DFT results

| Compound | Symmetry | Case | Functional | Remark | Result |
|---|---|---|---|---|---|
| non-crystalline In–Ga–Zn oxide with [In]:[Ga]:[Zn] = 5:1:6 | - | O vacancy (charge +1; the missing O was bonded to 2 In and 2 Zn; nearest metals Zn at 2.1 Å, In at 2.1 Å, Zn at 2.2 Å, In at 2.3 Å and Ga at 3.7 Å) | LAK on r2SCAN geometries | not checked against measurements; a learned potential made the glass; the structure isn't a minimum in HSE06; it may ionize in a larger cell; this form is never the stable one in HSE06 | second-moment width √M2 of the full In, Ga and H ESR hyperfine envelope 265.9 mT; standard deviation of the complete electron paramagnetic resonance line shape from hyperfine coupling to all indium, gallium and hydrogen nuclei but the single largest contributor 30.8 mT; spin PR (fraction of the ~160-atom supercell) 0.061 |
| N_O substitutional defect near the SiO2/GaN interface, polar-face model | - | 1.2 Å into the amorphous SiO2 from interface 2, the N face, (000-1), of GaN against SiO2, at a site bonded to 2 Si | hybrid DFT (HSE06) | one site in one model | net spin magnetic moment in charge state 0 1 Bohr magnetons; nearest-neighbour distance of the N atom (N–Si), q = 0 1.733 Å; partial charge of the nitrogen atom from intrinsic atomic orbitals, charge state 0 -1.11 e; highest Hirshfeld atomic spin density, on N, q = 0 0.70 Bohr magnetons |
| diamond (C) | - | Hg substitutional (HgC), charge +1, spin 3/2, about Td symmetry, nucleus: Hg with 4 C at 1.94 Å, part of the defect, 1.94 Å from the atom with the most spin | hybrid DFT (HSE06) | the isotropic part lacks core polarization | isotropic ¹⁹⁹Hg hyperfine coupling a -1251 MHz; anisotropic ¹⁹⁹Hg hyperfine constant b (A∥ = a + 2b) 0.00 MHz |
| decomposition of adsorbed SiHBr2 to adsorbed SiHBr and adsorbed Br on silicon-terminated HfSi(210) (indexed with b < c < a) | - | - | harmonic transition-state theory on RPBE//rev-vdW-DF2 | - | log10 kf(200 °C) in s⁻¹ 11.9; log10 kf(300 °C) in s⁻¹ 12.0; log10 kf(400 °C) in s⁻¹ 12.1; log10 of the backward rate constant in site⁻¹ s⁻¹ at 300 °C and unit coverages 9.3 |
| step HCOOH* → COOH* + H* on hfac-precovered Rh(111) (1.3 hfac/nm²) | - | 1.57 nm² cell, hfac: hexafluoroacetylacetonate | rev-vdW-DF2 | not checked against measurements | reaction energy for separately adsorbed reactants and products -0.62 eV |
| non-crystalline In–Ga–Zn oxide with [In]:[Ga]:[Zn] = 2:3:1 | - | O atom (neighbours Ga at 1.80 Å (which has 4 O), Ga at 1.89 Å (4 O), Zn at 2.14 Å (5 O)), defect-free, quenched sample 7 | DFT (r2SCAN) | not checked against measurements; a learned potential made the glass | initial-state contribution to the O 1s binding energy shift from the average over O atoms in the defect-free film -0.56 eV |
| amorphous InZnO_x (In/Zn = 1/1) | - | Zn atom (neighbours O at 1.99, 2.01, 2.03 and 2.08 Å; nearest metal Zn at 2.96 Å; 2.26 Å from the defect) at interstitial H (charge +1; as a hydroxyl; nearest metals Zn at 2.3 Å, Zn at 2.3 Å, Zn at 2.6 Å, In at 2.6 Å and In at 2.8 Å) | HSE06 on r2SCAN geometries | such values missed their lab check; a learned potential made the glass | ⁶⁷Zn quadrupole coupling C_Q (eQV_zz/h) 21.9 MHz; EFG asymmetry parameter η 0.46 |
| gas-phase insertion reaction of SiF2 with SiH(CH3)3 giving CH3Si(CH3)2SiHF2 | - | - | transition-state theory with Eckart tunneling on r2SCAN-D4//ωB97X-D3(BJ) | the same calculation in ωB97M-V missed its lab check on rates; may be far slower at low pressure | log₁₀[k∞(100 °C)/(cm³ molec⁻¹ s⁻¹)] -23.6; log₁₀[k∞(200 °C)/(cm³ molec⁻¹ s⁻¹)] -21.6; log₁₀[k∞(300 °C)/(cm³ molec⁻¹ s⁻¹)] -20.3; log₁₀[k∞(400 °C)/(cm³ molec⁻¹ s⁻¹)] -19.3 |
| amorphous HfO2 surface with OH at an areal density of 6.7 nm⁻² | - | Br atom (bonded to Hf of the surface; accepting an H bond from O) of reacted SiBr4 (split into Br3Si (on O) and Br (on Hf)), coverage 0.84 per nm² | HSE06 ΔSCF on r2SCAN+rVV10 geometries | its lab check passed, but had no case like this; one small patch, and a learned potential made the glass; other products may be lower | Br 3d5/2 core-level binding energy (CLBE, from the surface's pre-adsorption vacuum level, aligned to one measured peak) 72.79 eV |
| sinoite (Si2N2O) | - | N–F complex (NO–FO), charge +1, spin 1/2, about Cs symmetry, nucleus: Si with 1 O at 1.62 Å and 3 N at 1.71 to 1.74 Å, 4.18 Å from the atom with the most spin, mean of 2 alike | PBEsol on HSE06 geometries | the isotropic part lacks core polarization | isotropic hyperfine constant a(²⁹Si) -3.75 MHz; axial component b of the ²⁹Si hyperfine tensor (A∥ = a + 2b) -0.56 MHz |
| 2H-MoS2 | P63/mmc | Nb on Mo's site next to O on S's site, 2H polytype, at the measured lattice, charge -1, atom: O with 2 Mo at 2.07 Å and 1 Nb at 2.08 Å, part of the defect | PBEsol ΔSCF on r2SCAN geometries | such values missed their lab check | O 1s core-level binding energy shift relative to substitutional O on the S site in charge state 0 -0.58 eV |
| wurtzite GaN | - | F–Sc complex (F_{i}–Sc_{Ga}), charge 0, spin 1/2, about Cs symmetry, nucleus: Sc with 1 F at 1.94 Å and 4 N at 2.04 to 2.46 Å, part of the defect, 3.12 Å from the atom with the most spin | hybrid DFT (HSE06) | not checked against measurements; this charge is never the stable one | CQ(⁴⁵Sc) -51.4 MHz; EFG asymmetry parameter η 0.36 |